TaC (Fm-3m, No. 225), vacancy-assisted Sc migration, replacing tantalum, with a tantalum-site vacancy as its partner; r2SCAN; Bader atomic charge of scandium in the transition-state configuration: 1.72 e; Sc magnetic moment at the saddle point: 0 μ_B; defect relaxation volume in the saddle-point configuration: 7.8 Å^3; nearest scandium-carbon distance at the transition state: 2.23 Å
single Sc atom on free-standing monolayer 1H-WS2 with one S of the top layer substituted by O, where the adatom comes to rest after approaching the upper face; r2SCAN+rVV10; Bader charge on the Sc atom: 1.55 e; Hirshfeld-partitioned spin magnetization on Sc: 0.44 μ_B; total magnetic moment: 1 μ_B; nearest-neighbour Sc–O distance: 1.88 Å; nearest-neighbour Sc–S distance: 2.55 Å; nearest-neighbour Sc–W distance: 2.76 Å